{"formula": "hexagonal ordered LaNiAs0.5P0.5", "sg": "P-6m2, hexagonal", "case": "neutral vacant Ni site (next to 3 As), 24-atom cell, chemical potentials of the pure elements", "xc": "vdW-DF-cx", "remark": "doubtful: it includes the strain energy of another functional's geometry", "formation energy [eV]": 0.56}
{"formula": "Sn4S3SeTe4", "sg": "P3m1", "case": "neutral Sn vacancy (site 1 of 4), 36-atom cell, from the pure elements", "xc": "rVV10", "formation energy [eV]": 1.25}
{"formula": "orthorhombic Sc2CrSbO8", "sg": "Cmmm, orthorhombic", "case": "Sc-site Hf, substituted fraction x = 1/8", "xc": "PBEsol", "M_tot per cell [Bohr magnetons]": 5, "largest local spin magnetic moment μ_spin [Bohr magnetons]": 1.216}
{"formula": "orthorhombic Ca2CdSb2(001) surface", "sg": "Pnma, orthorhombic", "case": "thickness t = 8.7 Å", "xc": "HSE06", "VBM depth below vacuum [eV]": 3.47}
{"formula": "MgRuO4", "case": "(001) film, about 8 Å thick ({101} on the underlying tetragonal axes), with Se for the outermost O", "xc": "HSE06", "remark": "doubtful: the cells may be in different spin or electronic states, so their differences needn't come from the stated change", "total magnetic moment per atom [μB per atom]": 0.33}
{"formula": "orthorhombic AgCo2GaF8", "sg": "Cmmm, orthorhombic", "case": "neutral interstitial H atom, 24-atom host supercell", "xc": "r2SCAN", "remark": "not the ground state", "M_tot per cell [Bohr magnetons]": 11, "largest local spin magnetic moment μ_spin [Bohr magnetons]": 2.501}
{"formula": "hexagonal Ti3InN2", "sg": "P6_3/mmc, hexagonal", "case": "neutral Ti self-interstitial, 48-atom host supercell", "xc": "r²SCAN+D3(BJ)", "electronic density of states near the Fermi level (within about 0.4 eV) [states/eV per atom]": 0.505}
{"formula": "tetragonal MgGa2Al2", "sg": "I4/mmm, tetragonal", "case": "neutral Al-on-Mg antisite, 45-atom cell, chemical potentials of the pure elements", "xc": "r2SCAN", "formation energy [eV]": 1.14}
{"formula": "epsilon-InSe", "sg": "P-6m2, hexagonal", "case": "isolated sheet, 2-layer", "xc": "CHGNet 0.3.0+D3(BJ) (machine-learned potential)", "cleavage energy E_cl [J m⁻²]": 0.38}
{"formula": "Nb4AlGeC2", "sg": "P-6m2", "case": "(11-20) surface, 4.7 Å film", "xc": "r²SCAN+D3(BJ)-ATM", "γ_surf [J m⁻²]": 2.64}
{"formula": "orthorhombic Sr3InAlSi2(010) surface", "sg": "Imm2, orthorhombic", "case": "thickness t = 7.2 Å", "xc": "HSE06", "remark": "doubtful", "electronic density of states near the Fermi level (within about 0.2 eV) [states/eV per atom]": 0.473}
{"formula": "orthorhombic Zr3Ni4Bi2Sb2", "sg": "Fmm2, orthorhombic", "case": "neutral vacant Zr site (site 1 of 2), 33-atom cell, chemical potentials of the pure elements", "xc": "r²SCAN+SOC", "formation energy [eV]": 4.00}
{"formula": "rock-salt CdS", "sg": "Fm-3m", "lab value": "CdS (hexagonal, P63mc): band gap = 2.42 eV", "xc": "HISS", "theoretical largest spacing between adjacent energy levels near the Fermi level [eV]": 1.692, "theoretical electronic gap between occupied and empty levels [eV]": 1.692}
{"formula": "monoclinic Si(010) surface", "sg": "P2_1/m, monoclinic", "case": "3.8-Å-thick slab passivated with hydrogen", "xc": "r²SCAN+rVV10", "electron affinity (EA) [eV]": 2.55}
{"formula": "Bi5SbS3Te6", "case": "neutral vacant S site (site 2 of 3) in a sheet, 30-atom host supercell", "xc": "r²SCAN+D3(BJ)-ATM", "remark": "doubtful: the cells may differ in a second way, such as a distortion that only some of them made, so their differences needn't come from the stated change", "electron affinity (EA) [eV]": 4.15}
{"formula": "monoclinic Ta2ZnBr2Cl4", "sg": "C2/m, monoclinic", "xc": "vdW-DF2", "remark": "doubtful: the average over energy may be far from the value at the Fermi level itself, and can even change the other way", "electronic density of states near the Fermi level (within about 0.4 eV) [states/eV per atom]": 0.317}
{"formula": "tetragonal VPd5Au2(100) surface", "sg": "I4/mmm, tetragonal", "case": "thickness t = 5.9 Å", "xc": "PBEsol", "total magnetic moment per atom [μB per atom]": 0.12}
{"formula": "orthorhombic La2CuSbS5", "sg": "Ima2, orthorhombic", "case": "Sb-site Bi, substituted fraction x = 1/4", "xc": "PBEsol+D3(BJ)", "remark": "doubtful: it includes the strain energy of another functional's geometry", "ΔE_sub [eV]": -0.07}
{"formula": "trigonal Ta4Nb2C3", "sg": "P3m1, trigonal", "case": "neutral Ta-on-Nb antisite (site 1 of 2), 36-atom cell, chemical potentials of the pure elements", "xc": "PET-OMAD-S (machine-learned potential)", "formation energy [eV]": -0.16}
{"formula": "cubic ZrTa2", "sg": "Fd-3m, cubic", "case": "neutral interstitial H atom, 24-atom host supercell", "xc": "r2SCAN", "maximum host-atom displacement [Å]": 0.081}
{"formula": "monoclinic Ge3Si4C3", "sg": "Cm, monoclinic", "xc": "r2SCAN", "a [Å]": 11.55, "unit-cell edge length b [Å]": 3.401, "lattice constant c [Å]": 8.658}
{"formula": "monoclinic Bi3GaS3Te2Se", "sg": "Pm, monoclinic", "xc": "rev-vdW-DF2", "ΔH_f [eV atom⁻¹]": -0.37}
{"formula": "triclinic RbMnI3", "sg": "P-1, triclinic", "case": "neutral vacant I site (2-fold site), 30-atom cell, chemical potentials of the pure elements", "xc": "PBEsol", "formation energy [eV]": 2.85}
{"formula": "rhombohedral GeSb2S4", "sg": "R3m, rhombohedral", "case": "neutral interstitial H atom, 28-atom cell, chemical potentials of the pure elements", "xc": "PET-OMAD-S (machine-learned potential)", "remark": "doubtful: it includes the strain energy of another functional's geometry", "formation energy [eV]": 0.04}